First-principles data

| compound | space group | experimental value | theory | formation energy from the elements [eV/atom] |
|---|---|---|---|---|
| YTiRh | P4/nmm | - | r2SCAN | -0.62 |
| Li7Mg4Rh11Ga22 | C2/m | - | BEEF-vdW | -0.46 |
| MnFeSb | P4/nmm | - | r2SCAN | -0.04 |
| NaSrPO4 | C2/m | - | r2SCAN+rVV10 | -2.87 |
| GaCl2 | Pnna | formation enthalpy = -168.2 kcal/mol for Ga2Cl4, or -1.216 eV/atom | r2SCAN+rVV10 | -1.23 |
| Li4OI2 | I4/mmm | - | r2SCAN+D4 | -1.62 |
| Cd2Al3 | P-3m1 | - | r2SCAN+rVV10 | 0.09 |
| B2 KCl | Pm-3m | KCl (Fm-3m): formation enthalpy = -436.5 kJ/mol, or -2.262 eV/atom (298 K) | r2SCAN+rVV10 | -2.26 |
| Ca2Sb2O7 | Fd-3m | - | r2SCAN | -2.33 |
| RaPt2 | P6/mmm | - | PBE | -0.65 |
| Na2UP2 | P-3m1 | - | r2SCAN | -0.81 |
| DyCuS2 | Pnma | - | r2SCAN | -1.61 |
| IrZnSn | F-43m | - | r2SCAN | -0.23 |
| NiSb2 | Pnnm | formation enthalpy = -74.1 kJ/mol (ε) | r2SCAN | -0.19 |
| Pt3In2 | R-3m | - | r2SCAN | -0.57 |
| ZrIn3 | I4/mmm | - | r2SCAN | -0.34 |
| BaTh2Au2 | I4/mmm | - | r2SCAN | -0.60 |
| ThCr2Si2-type LaCo2Si2 | - | - | PBE | -0.72 |
| K3Nb3O6(BO3)2 | P31m | - | r2SCAN+rVV10 | -2.79 |
| NaNbB2O6 | Cc | - | r2SCAN | -2.63 |
| CaLuPd2 | P4/mmm | - | r2SCAN | -0.83 |
| SrRhGe | Pnma | - | r2SCAN | -0.71 |
| RbSmO2 | R-3m | - | r2SCAN | -2.86 |
| Na2BaMg(PO4)2 | P-3 | - | r2SCAN | -2.81 |
| MnClF | R-3m | - | r2SCAN+rVV10 | -2.27 |
| Hf2Ga | I4/mcm | - | r2SCAN+rVV10 | -0.48 |
| cubic perovskite KMgCl3 | - | - | r2SCAN+rVV10 | -2.27 |
| Zn5O2(PO4)2 | P2_1/c | - | r2SCAN | -1.91 |
| Mg2Zr3 | P-3m1 | - | r2SCAN | 0.05 |
| TaS2Cl2 | C2/m | - | HSE06+D3 | -1.16 |
| Ni2Pd2As3Te2 | R3m | - | r2SCAN | -0.25 |
| Pb5O4I2 | C2/m | - | r2SCAN+rVV10 | -1.13 |